Simulation summary

orthorhombic cadmium mercury zinc sulfide (CdHgZn$_{2}$S$_{4}$) (No. 39) by N12 → average electron effective mass 0.15 m_0
S (P3221), at 1.5 GPa by r2SCAN+D3(BJ) → average electron effective mass 0.54 m_0
tetragonal potassium manganese fluoride (K$_{2}$MnF$_{5}$) (No. 123) by LDA+U (remark: not the ground state; doubtful) → average electron effective mass 2.80 m_0
rocksaline MgMoN$_{2}$, -1.5% biaxial strain parallel to (0001) by PBEsol → average electron effective mass 0.67 m_0